Simulation summary

## In₅P₃As₂ (C2/m, monoclinic), Ge dopant on a P site (site 2 of 2), substituted fraction x = 1/9
r²SCAN results
substitution energy: 0.86 eV

## (101̄0)-oriented CaMgAl surface (P6̄2m, hexagonal), 13.5 Å thick
WC results
remark: doubtful: it includes the strain energy of another functional's geometry
surface energy: 1.04 J/m2